Computed values

[Ca(C4H5O6)(H2O)7]⁺ dissolved in water, square antiprismatic, singlet, ligand bound by 1 carboxyl O, protonated at alcohol O ×2 and carboxyl O; ligand, in any protonation state: L-tartrate by B3LYP-D4/C-PCM with no outer waters → highest harmonic wavenumber 3849 cm-1
CuPd (space group Pm-3m, no. 221), [100] tensile deformation with full transverse and shear relaxation by r2SCAN (remark: past the first instability in r2SCAN) → volume change (at 3.1% tensile strain) 0.3 %, volume change (at 3.8% tensile strain) 0.3 %, volume change (at 4.4% tensile strain) 0.4 %, volume change (at 5% tensile strain) 0.4 %, volume change (at 5.6% tensile strain) 0.4 %, volume change (at 6.2% tensile strain) 0.5 %
near-interface B_Si–H complex in SiO2/Si(001) model 3, in the silicon, 3.5 Å away from interface 1 by HSE06 (remark: one site in one model; not checked against measurements) → binding energy (positive if bound) relative to interstitial H 8.3 Å into the Si (Fermi level at the VBM of Si) 1.41 eV, binding energy (positive if bound) relative to interstitial H 8.3 Å into the Si (Fermi level at mid-gap of Si) 1.41 eV, binding energy (positive if bound) relative to interstitial H 8.3 Å into the Si (Fermi level at the CBM of Si) 0.80 eV
amorphous 3:1:2 indium-gallium-zinc oxide, O atom (bonded to 2 In and 2 Zn; to 1 In and 3 Zn without the defect; 2.88 Å from the defect) at an O vacancy (charge +2; the missing O was bonded to 2 In, 1 Ga and 1 Zn; nearest metals In at 1.9 Å, Ga at 2.0 Å, In at 2.6 Å, In at 2.9 Å and Zn at 3.2 Å) by r2SCAN (remark: such values missed their lab check; a learned potential made the glass; includes a lasting rearrangement of the glass) → quadrupole coupling C_Q of ¹⁷O -1.90 MHz, field-gradient asymmetry η 0.52
Ti(OH)3-NH2 + H3PO4 reaction in water (Ti–N cleavage, cluster model of an oxidized Ti nitride surface), extra explicit waters: 3, etchant: 1 M, path: new group binds to the metal first by ωB97M-V/SMD//B3LYP-D4 (remark: this method missed its lab check; the metal has fewer neighbors than in many solids, so may react far more easily than its film; the metal may hold too few waters; ωB97M-V's barriers on metals are below measured ones) → Gibbs energy barrier at 25 °C (largest rise from the reactants or any minimum reached first) 43.8 kJ/mol, log10 of the Eyring rate per bond in s⁻¹ (25 °C, 1 mol/L of etchant) 5.1
Ti2CN (space group I41/amd, no. 141), tantalum diffusion via vacancies, ordered alloy, substitutional on the Ti site, paired with a Ti vacancy by optB86b-vdW on r2SCAN geometries (remark: not checked against measurements; activation energies built on it missed their lab check) → migration barrier (along [100]) 4.86 eV, upper bound on the migration barrier (in all three dimensions) 5.58 eV, top of the highest hop in which the guest moves (above the lowest guest-vacancy pair) 4.86 eV
amorphous 2:1:2 indium-gallium-zinc oxide, O atom (neighbours Ga at 1.88 Å (which has 4 O), In at 2.06 Å (4 O), In at 2.23 Å (6 O); 1.68 Å from the defect) at an O vacancy (charge +2; the missing O was bonded to 1 In, 1 Ga and 1 Zn; nearest metals Ga at 1.9 Å, Zn at 2.0 Å, In at 2.6 Å, Ga at 3.3 Å and Ga at 3.3 Å) by r2SCAN with a full core hole (remark: such values missed their lab check; a learned potential made the glass; includes a lasting rearrangement of the glass) → shift of the onset of the O K-edge absorption (relative to the same atom without the defect) 0.05 eV, shift of the centroid of the O K-edge absorption (relative to the same atom without the defect) 0.06 eV
amorphous Al2O3/amorphous SiO2 heterostructure, Si atom (bonded to 4 O at 1.58 to 1.81 Å; 2.4 Å from the defect's centre; 4.5 Å into the amorphous SiO2 from the interface) at an O vacancy (charge +2; 2.9 Å into the amorphous SiO2 from the interface) in a stack by HSE06 ΔSCF (remark: atoms' shifts narrowly missed their lab check; one small model of the interface; the frozen core made Si's shifts 12% too large in test molecules) → core-level Si 2p binding-energy shift (relative to the same atom without the defect) 2.78 eV
an intermediate of the gas-phase oxidative addition Rh(EtCp) + GeH4 → RhH(EtCp)(GeH3), triplet, with both the old and the new bonds by r2SCAN-D4//ωB97X-D3(BJ) (remark: not checked against measurements) → enthalpy at 298 K relative to the separated reactants -149.7 kJ/mol
alpha-cristobalite SiO2 (101) surface carrying 4.9 × 10¹⁴ single silanols/cm², band of the bend of CH bonded to two C and Ru (the 8th highest in wavenumber of 8 such; 2 modes per cell) at the reacting site after the step Ru(chd)(CO)3 → Ru(chd)(CO)2* + CO (chd = 1,3-cyclohexadiene), lateral cell size 1.6 nm² by r2SCAN+rVV10 (remark: such values missed their lab check in r2SCAN+rVV10; the product may have lower forms) → harmonic wavenumber of the band's lowest mode 841 cm-1, harmonic wavenumber of the band's highest mode 855 cm-1
polar Pca2₁ HfO2 with cation-site fractions of 3.12% Al and 3.12% P, zero stress, single Hf30AlPO64 SQS, single domain, axis 1 ∥ long axis, axis 3 ∥ P (fluorite reference) by r2SCAN (remark: not checked against measurements; a more distorted form of the stress-free polar phase is lower) → piezoelectric constant d33 -1.5 pm/V, piezoelectric constant d31 -7.8 pm/V, piezoelectric constant d32 -2.1 pm/V, piezoelectric constant d15 -6.1 pm/V, piezoelectric constant d24 8.2 pm/V, piezoelectric constant d33,f of a clamped film (along c) -3.99 pm/V
β-Si3N4(0001) with 6.0 NH2/nm² and 6.0 NH/nm², band of the Si-N stretch of NH2 bonded to Si (one mode per cell) at the reacting site after the step N-H* + SiH3(NiPr2) → N-SiH3* + HNiPr2, lateral cell size 1.5 nm² by rev-vdW-DF2 (remark: such values missed their lab check in r2SCAN+rVV10; the product may have lower forms) → harmonic wavenumber 814 cm-1
MoF6 adsorbed on Al-precovered Mo(321) with 5.4 Al atoms per nm², simulation cell of 1.11 nm² in the surface plane by RPBE//rev-vdW-DF2 (remark: the same calculation in rev-vdW-DF2 missed its lab check on clean surfaces) → adsorption energy (negative if bound) -1.68 eV
pristine W(110), C atom (bonded to 2 H, C and Al, and to W of the surface; C-C 1.53 Å, C-Al 1.99 Å, C-surface W 2.77 Å; one of 2 alike) of intact adsorbed AlEt3, coverage = 0.88/nm2 by RPBE ΔSCF on r2SCAN+rVV10 geometries (remark: not checked against measurements; at best metastable, as a reacted form is lower) → core-level C 1s binding-energy shift (relative to C bonded to 2 H, C and Al in gaseous AlEt3, after adding the adsorbate-free surface's work function) -1.05 eV
non-crystalline GeSe, reaction Ge-Se + HCl → Ge-Cl + H-Se of one molecule with one Ge-Se bond, minimum over the sampled bonds of this type by rev-vdW-DF2 on r2SCAN+rVV10 geometries (remark: barely checked against measurements; a learned potential made the glass; probably about 0.2 eV too low, to judge by coupled cluster on molecules; the molecule may have easier ways to react; the attacked bond doesn't fully break) → transition-state energy (relative to the free gas and the empty glass) 0.13 eV
Ru(0001)-(1×1)-H with H in all fcc hollows, Si atom (bonded to 3 H, and to 3 Ru of the surface) of intact adsorbed SiH2, coverage = 0.99/nm2 by r2SCAN on r2SCAN+rVV10 geometries (remark: a bond of the surface opens) → Bader charge of Si (ground state) 1.98 e, Bader charge of Si (with the core hole, counting its charge) 0.92 e, adsorbate's gain of Bader electrons with the core hole (which overstates the charge transfer) 1.15
amorphous In-Ga-Zn oxide (In:Ga:Zn = 2:1:3), In atom (bonded to 6 O; 2.60 Å from the defect) at interstitial H (charge -1; as a hydroxyl; nearest metals Zn at 2.4 Å, Ga at 2.4 Å, In at 2.6 Å, In at 2.8 Å and Zn at 3.0 Å) by HSE06 on r2SCAN geometries (remark: such values missed their lab check, which had only other elements; a learned potential made the glass; metals trap two of the electrons, and in HSE06 such forms are almost never as stable as charge +1) → quadrupole coupling C_Q of ¹¹⁵In -176 MHz
amorphous ternary oxide containing indium and zinc in a mole ratio of 1 to 3, In atom (bonded to 5 O; 3.65 Å from the defect) at an O vacancy holding one H (charge +1; as H on metal; the missing O was bonded to 4 Zn; nearest metals Zn at 1.9 Å, Zn at 2.0 Å, Zn at 2.1 Å, Zn at 2.7 Å and Zn at 3.4 Å) by r2SCAN (remark: such values missed their lab check, which had only other elements; a learned potential made the glass) → quadrupole coupling C_Q of ¹¹⁵In -130 MHz, field-gradient asymmetry η 0.60
unmodified NiAl (110) surface, ordered monolayer of the amine C12H27N (R-NH2 → RNH2*, R = dodecyl), surface density 4.33 molecules per nm², 1 in each cell by BEEF-vdW on rev-vdW-DF2 geometries (remark: this kind of calculation missed its lab check; such changes were mostly too negative) → change in work function on coating -2.90 eV
β-Ga2O3(010) with no adsorbed species, band of the antisymmetric C-H stretch of CH3 bonded to N (the higher in wavenumber of 2 such; 2 modes per cell) at the reacting site after the step SiMe3(NMe2) → SiMe3* + NMe2*, lateral cell size 1.4 nm² by PBEsol (remark: such values missed their lab check in r2SCAN+rVV10; the product may have lower forms) → harmonic wavenumber (intensity-weighted mean) 3032 cm-1
amorphous ternary oxide containing indium and gallium in a mole ratio of 1 to 5, O atom (neighbours Ga at 1.86 Å (which has 4 O), Ga at 1.90 Å (4 O), Ga at 1.92 Å (4 O); 3.82 Å from the defect) at an O vacancy (charge +2; the missing O was bonded to 1 In and 2 Ga; nearest metals In at 1.9 Å, Ga at 2.0 Å, Ga at 2.6 Å, Ga at 2.7 Å and In at 3.3 Å), spectrum broadened by 1 eV, photon energies calibrated using the experimental ZnO peak by r2SCAN with half a core hole (remark: such values missed their lab check; a learned potential made the glass; includes a lasting rearrangement of the glass) → onset of the O K-edge absorption (where the cross-section reaches 0.25 Mb) 533.64 eV, centroid of the O K-edge absorption (over 528 to 548 eV) 539.19 eV, peak energy of the O K-edge absorption (1st of 3 peaks) 536.7 eV, peak energy of the O K-edge absorption (2nd of 3 peaks) 539.0 eV, peak energy of the O K-edge absorption (3rd of 3 peaks) 546.6 eV
reaction Ti(N(CH3)2)2Cl2* → Ti(N(CH3)2)2Cl* + Cl* on Al-terminated Al3Ti(110) precovered with 8.6 C per nm², simulation cell of 1.4 nm² in the surface plane by harmonic transition-state theory on r2SCAN+rVV10//rev-vdW-DF2 (remark: the same calculation in rev-vdW-DF2 missed its lab check on clean surfaces' barriers; the layer has a lower arrangement that the search missed; the barrier may be too high, as the path starts above the reactants' lowest state; the surface itself rearranges; counts from the reactant's rearranged layer; may include a further rebuilding of the surface; the barrier may be too low, as DFT didn't follow the whole path) → log10 of the reaction probability per collision from the gas (300 °C, if the layer doesn't block it) 0.0
amorphous 1:3:6 indium-gallium-zinc oxide, O atom (bonded to 1 Ga and 2 Zn; 2.71 Å from the defect) at an O vacancy with one H 3.6 Å away (charge -1; as H on metal; the missing O was bonded to 4 Zn; the metals nearest to the vacant site are Zn at 1.6 Å, In at 1.6 Å, Zn at 1.9 Å, Zn at 3.3 Å and Zn at 3.5 Å) by LAK on r2SCAN geometries (remark: such values missed their lab check; a learned potential made the glass; metals trap two of the electrons, and in HSE06 such forms are almost never as stable as charge +1) → quadrupole coupling C_Q of ¹⁷O 3.96 MHz
third intermediate in the aqueous cleavage of the Si-O bond of Si(OH)3-OB(OH)2 (a cluster model of borosilicate glass) by HF with H3PO4, 3 further explicit waters, etchant at 1 mol/L, its parts already together, associative path; at this point: adduct by B3LYP-D4/C-PCM → Si-O distance (bond to the leaving group) 2.062 Å, Si-F distance (new bond) 1.661 Å, angle between the new bond and the bond to the leaving group 178 degrees